First-principles data

ZnSnAs₂ [No. 115] / PBE+D3(BJ) / ΔH_f -0.1 eV per atom; vs experiment: ZnSnAs2 (I-42d): formation enthalpy -58.6 kJ/mol
CdZnSSe [P3m1] / LDA / harmonic mean of the directional hole effective masses 0.277 m0